Simulation summary

hcp aluminum(101̄1) slab (No. 194), film thickness 10.9 Å | HSE06 hybrid DFT (remark: doubtful: it includes the strain energy of another functional's geometry) | surface formation energy 0.92 J/m2 [measured: Al (Fm-3m): mean surface energy = 0.98 J/m² (solid-vapor surface)]
K₆Fe₂O₅ (No. 8), point defect Cl_O (site 2 of 3), 1-in-10 replacement | PBEsol+U | total magnetization of the cell 1 μ_B | maximum local spin moment 3.526 μ_B
Cu₂HfS₃ (No. 12) | GGA-PBEsol | arithmetic mean of the Voigt and Reuss shear moduli 26.22 GPa | VRH Young's modulus 69.01 GPa | Poisson's ratio from the Hill-averaged bulk and shear moduli 0.316 | polycrystalline longitudinal elastic wave velocity vl 3.948 km s⁻¹ | transverse sound velocity vt of the polycrystalline aggregate 2.048 km s⁻¹
BaSnNb₂O₈(1 0 0) slab (No. 12), film thickness 4.5 Å | GGA-PBEsol | valence band maximum below the vacuum level 6.01 eV
Sc₅Si₂Te (No. 69), neutral point defect Te_Sc (9-fold site), pure-element reservoirs, 32-atom supercell | DFT-LDA (remark: doubtful: it includes the strain energy of another functional's geometry) | defect formation enthalpy ΔHf 0.20 eV
Ta₄MoVC₆ (No. 12) | r2SCAN+rVV10 | near-Fermi-level density of states (DOS, window half-width ≈ 0.4 eV) 0.414 states/eV per atom
Nb₆CS₇ (No. 1), dopants close together | GGA-PBEsol | near-Fermi-level density of states (DOS, window half-width ≈ 0.4 eV) 0.400 states/eV per atom
Sc₃Ir₂Zn(1 0 1) slab (No. 123), film thickness 12.1 Å | r2SCAN meta-GGA | E_vac − EF 3.79 eV
In₃Ga₄AlSb₈ (No. 6) | r2SCAN meta-GGA | length of lattice vector a 7.718 angstrom | lattice parameter b 4.450 angstrom | length of lattice vector c 14.77 angstrom
CsNaTe (No. 129) | HSE06 hybrid DFT | length of lattice vector a 5.328 angstrom | length of lattice vector c 8.603 angstrom | density ρ 3.855 g/cc | average nearest-neighbor distance ⟨dNN⟩ 3.427 angstrom | minimum interatomic distance 3.171 angstrom
tungsten digermanide (No. 139), point defect Si_Ge, 1-in-18 replacement | PET-MAD-S 1.6 (machine-learned potential) | substitution energy E_sub -0.51 eV
Ta₃NbW₈ (No. 156), point defect Zr_Ta (next to 3 Nb and 5 W), 1-in-12 replacement | GGA-PBEsol | substitution energy E_sub 0.60 eV
LiNiH3 (Pm-3m), F substituting for H, 1 in 24 | GGA-PBEsol | near-Fermi-level density of states (DOS, window half-width ≈ 0.4 eV) 0.155 states/eV per atom
LaAlWO₆ (No. 149), point defect Ce_La, 1-in-6 replacement | GGA-PBEsol (remark: doubtful: the moment doesn't fit the electron count, so bands are partly filled on this k-mesh) | total magnetization of the cell 0.871 μ_B | maximum local spin moment 0.801 μ_B
Sc₂Zn₂Sn, (100) film, roughly 10 angstroms thick, using the ordered phase's crystallographic axes, outermost scandium atoms replaced by yttrium | GGA-PBEsol | calculated VBM–CBM gap 0.00 eV
Cd2ZrO4 (P4322) | r2SCAN meta-GGA | median energy of optical transitions 7.803 eV